{"compound": "hexagonal AlN(10-10) covered by orthorhombic Y3Ge4(001), lattice match 2", "method": "r²SCAN+rVV10", "remark": "this method failed a lab check: work of separation", "work of separation [J/m²]": 1.70}
{"compound": "cubic BaSnO3(100) covered by C15 MgCu2(110), lattice match 3", "method": "r²SCAN+rVV10", "remark": "this method failed a lab check: work of separation", "work of separation [J/m²]": 2.34}
{"compound": "orthorhombic SrSnO3(001) covered by hexagonal Hf(10-11)", "method": "r²SCAN+rVV10", "remark": "this method failed a lab check: work of separation", "work of separation [J/m²]": 4.39}
{"compound": "orthorhombic ThS2(001) covered by cubic ZnS(111)A", "method": "r²SCAN+rVV10", "work of separation [J/m²]": 0.937, "shortest distance across [Å]": 2.36, "interface dipole [eV]": 0.0245}
{"compound": "Y2ScAlO6", "space_group": "P42", "method": "evGW0", "calculated band gap [eV]": 7.56}
{"compound": "film of fcc Ac(100) on cubic NaCl(100)", "method": "r²SCAN+rVV10 with HSE06 band edges", "remark": "this method failed a lab check: a barrier's change between two metals on one substrate", "electron barrier [eV]": 1.18, "hole barrier [eV]": 5.51}
{"compound": "hexagonal ZnO(0001)A covered by fluorite-type NiSi2(111)", "method": "r²SCAN+rVV10", "remark": "this method failed a lab check: work of separation", "work of separation [J/m²]": 2.22}
{"compound": "Zr3AlO", "space_group": "Pm-3m", "method": "r2SCAN", "bulk modulus [GPa]": 142}